{"compound": "wurtzite GaN", "space_group": "P63mc", "system": "Ga on N's site, charge -1, spin 1/2, about Cs symmetry, nucleus: Ga with 3 N at 1.93 to 1.96 Å and 1 Ga at 2.26 Å, 2.26 Å from the atom with the most spin", "method": "r2SCAN on HSE06 geometries", "remark": "the isotropic part lacks core polarization; in a test radical the isotropic part was over 25% off the all-electron value", "isotropic ⁶⁹Ga hyperfine coupling a [MHz]": 615, "axial ⁶⁹Ga hyperfine coupling b (A∥ = a + 2b) [MHz]": 58.6}
{"compound": "beta-Ga2O3", "space_group": "C2/m", "system": "F on O's site next to a vacancy of Ga, charge -1, spin 1/2, on the Ga site with 4 O at a mean 1.84 Å and the O site with 3 Ga at a mean 1.91 Å, about Cs symmetry, nucleus: Ga with 6 O at 1.96 to 2.04 Å, part of the defect, 3.71 Å from the atom with the most spin", "method": "PBEsol on HSE06 geometries", "remark": "the isotropic part lacks core polarization", "isotropic ⁶⁹Ga hyperfine coupling a [MHz]": -13.2, "axial ⁶⁹Ga hyperfine coupling b (A∥ = a + 2b) [MHz]": 0.33}